First-principles data

Crystal; System; Functional; Remark; ¹⁷O quadrupolar coupling constant CQ [MHz]
monoclinic hafnium(IV) oxide; (Sr_{Hf} + Cu_{i}) complex, charge 0, spin 1/2, about C1 symmetry, nucleus: O with 1 Cu at 1.93 Å and 3 Hf at 2.12 to 2.21 Å, 1.93 Å from the atom with the most spin; r²SCAN on HSE06 geometries; the sign means little, as η is near 1; -3.34